the gas-phase dissociation WOCl4(NHMe2)⁻ → WCl4(NHMe2)⁻ + O by ωB97M-V//ωB97X-D3(BJ) (remark: not checked against measurements) -> ΔE_diss(0 K) 6.86 eV
polar orthorhombic (Pca21) ZrO2 with Zn on 6.25% of the cation sites and compensating vacancies on 3.12% of the O sites, stress-free, one quasi-random Zr30Zn2O62 cell by HSE06 hybrid DFT (remark: not checked against measurements) -> bulk modulus K (VRH) 191 GPa, Hill shear modulus, GH 88 GPa